Computed values

With r²SCAN, we obtain for Cr at the Σ7 (321)[-111] symmetric tilt grain boundary in bcc Mo (most stable site, one solute atom per 0.93 nm²) a distance between the chromium solute and its closest molybdenum neighbor of 2.43 Å, a Bader charge of the Cr solute of 0.12 e, a Hirshfeld magnetic moment on the Cr solute atom of 0.36 Bohr magnetons and a Voronoi volume VV of solute Cr of 14.3 Å^3.